Calculated properties

LiFeSiO₄ (Pc) was studied in r²SCAN+U, where its average iron spin moment with its induced spin polarisation included equals 5 μ_B.
NiFeCrO₄ spinel (P4₁22) was studied in r²SCAN, where its average nickel spin moment with its induced spin polarisation included equals 1.83 μ_B, its average iron spin moment with its induced spin polarisation included equals 4.6 μ_B and its average chromium spin moment with its induced spin polarisation included equals 2.77 μ_B.
Within r²SCAN, NiRu₂Ir₉ (P4/mmm) is found to have an average nickel spin moment with its induced spin polarisation included of 0.62 μ_B.
Within r²SCAN+rVV10, C₂₂H₁₂MnO₈ (P1̄) is found to have an average manganese spin moment with its induced spin polarisation included of 5 μ_B.
Within r²SCAN, Y₃ScSb₂ (Ibam) is found to have an average scandium spin moment with its induced spin polarisation included of 0.55 μ_B.
Eu(H₂SO₄)₂(HSO₄)₂ (P1̄) was studied in r²SCAN+U, where its average europium spin moment with its induced spin polarisation included equals 7 μ_B.
FeRhNbO₆ (P4₂nm) was studied in r²SCAN+U, where its average iron spin moment with its induced spin polarisation included equals 4 μ_B.
Within r²SCAN, Cs₃LiCd₂F₉ (P3̄m1) is found to have an average cadmium spin moment with its induced spin polarisation included of 0.15 μ_B.
TlFe(SO₄)₂ (R3̄) was studied in r²SCAN+U, where its average iron spin moment with its induced spin polarisation included equals 5 μ_B.
Sm3ReO7 (Amm2) was studied in r²SCAN, where its average rhenium spin moment with its induced spin polarisation included equals 1.78 μ_B.
C₄H₆NiO₆ (P2₁/c) was studied in r²SCAN+U+rVV10, where its average nickel spin moment with its induced spin polarisation included equals 2 μ_B.
Within r²SCAN, Rb₃NaOs₂O₈ (P3̄m1) is found to have an average osmium spin moment with its induced spin polarisation included of 2 μ_B.
CaTiVO₅ (C2/c) was studied in r²SCAN+U, where its average vanadium spin moment with its induced spin polarisation included equals 1 μ_B.
FeIn₂SbO₇ (Imma) was studied in r²SCAN, where its average iron spin moment with its induced spin polarisation included equals 4.89 μ_B.
Within r²SCAN+U+rVV10, NaTl₃Fe₂Cl₈ (C2) is found to have an average iron spin moment with its induced spin polarisation included of 4 μ_B.
Within r²SCAN+U+rVV10, Fe(CO₃)(O₂) (P1) is found to have an average iron spin moment with its induced spin polarisation included of 4 μ_B.
Rb₃TiBr₆ (P2₁/c) was studied in r²SCAN+U+rVV10, where its average titanium spin moment with its induced spin polarisation included equals 1 μ_B.
C₂₀H₁₈CoN₆O₁₀ (P1̄) was studied in r²SCAN+rVV10, where its average cobalt spin moment with its induced spin polarisation included equals 3 μ_B.
Fr2OsBrClF4 (Fmm2) was studied in r²SCAN, where its average osmium spin moment with its induced spin polarisation included equals 2 μ_B.
CsVP₂S₇ (C2) was studied in r²SCAN, where its average vanadium spin moment with its induced spin polarisation included equals 2 μ_B.
Within r²SCAN, Rb₄LiMn₃Br₁₂ (Im3̄m) is found to have an average manganese spin moment with its induced spin polarisation included of 4.66 μ_B.
YCrMoO6 (P-31c) was studied in r²SCAN+U, where its average chromium spin moment with its induced spin polarisation included equals 3 μ_B.
Within r²SCAN+U+rVV10, Mn₃PtO₈ (R3̄m) is found to have an average manganese spin moment with its induced spin polarisation included of 3 μ_B.
LiBa₃TcO₆ (C2/c) was studied in r²SCAN, where its average technetium spin moment with its induced spin polarisation included equals 2 μ_B.
FeAlF6 (P-31c) was studied in r²SCAN+U, where its average iron spin moment with its induced spin polarisation included equals 5 μ_B.
NiCrO₄·H₂O (C2/c) was studied in r²SCAN+U, where its average nickel spin moment with its induced spin polarisation included equals 2 μ_B.
Sr₂MnNbO₆ (C2/m) was studied in r²SCAN+U, where its average manganese spin moment with its induced spin polarisation included equals 4 μ_B.
Within r²SCAN+rVV10, LiCrGeS₃ (P2₁/m) is found to have an average chromium spin moment with its induced spin polarisation included of 3 μ_B.
Within r²SCAN, Ba₂NdRuO₆ (Fm3̄m) is found to have an average ruthenium spin moment with its induced spin polarisation included of 2.9 μ_B.
Ga2AlCrS6 (C2/c) was studied in r²SCAN, where its average chromium spin moment with its induced spin polarisation included equals 3 μ_B.
BaPdIO₆ (C2) was studied in r²SCAN, where its average palladium spin moment with its induced spin polarisation included equals 1 μ_B.
Li₂CrV(PO₄)₂(OH)₂ (P1̄) was studied in r²SCAN+U, where its average chromium spin moment with its induced spin polarisation included equals 3 μ_B and its average vanadium spin moment with its induced spin polarisation included equals 2 μ_B.